Cd$_{7}$Ga (P$\bar{6}$m2) by DFT-PBEsol -> bulk elastic modulus 57 GPa
Li$_{5}$SbO$_{5}$ (C2/m) by r²SCAN+rVV10 -> bulk elastic modulus 79 GPa
In$_{5}$As$_{3}$Se$_{3}$ (Pmm2) by r²SCAN+rVV10 -> bulk elastic modulus 39 GPa
Cu$_{3}$Sn$_{4}$ (C2/m) by r²SCAN+rVV10 -> bulk elastic modulus 85 GPa
La$_{2}$N$_{2}$S (C2/c) by DFT-r2SCAN -> bulk elastic modulus 91 GPa
Ti$_{2}$Sn$_{3}$O$_{10}$ (Cmm2) by DFT-r2SCAN -> bulk elastic modulus 218 GPa
Sr$_{2}$TeF$_{2}$ (I4/mmm) by DFT-r2SCAN -> bulk elastic modulus 51 GPa
Hf$_{5}$Sn$_{2}$ (P$\bar{3}$m1) by DFT-r2SCAN -> bulk elastic modulus 119 GPa
Al$_{7}$IrW$_{12}$O$_{48}$ (P1) by DFT-r2SCAN -> bulk elastic modulus 48 GPa
Ag$_{2}$InTe$_{3}$ (Cc) by r²SCAN+rVV10 -> bulk elastic modulus 46 GPa
Y$_{2}$ZnAl$_{3}$ (R$\bar{3}$m) by DFT-r2SCAN -> bulk elastic modulus 82 GPa
ilmenite cobalt titanate by r²SCAN+U -> bulk elastic modulus 194 GPa
W$_{2}$Al (I4/mmm) by DFT-r2SCAN -> bulk elastic modulus 228 GPa
Ti$_{8}$Sn$_{4}$ON$_{3}$ (P$\bar{3}$m1) by DFT-r2SCAN -> bulk elastic modulus 135 GPa
Fe$_{3}$Se$_{4}$S$_{2}$ (Pm) by DFT-r2SCAN -> bulk elastic modulus 132 GPa
Zr$_{3}$Ti$_{2}$Ga$_{3}$ (P6$_{3}$/mcm) by DFT-r2SCAN -> bulk elastic modulus 118 GPa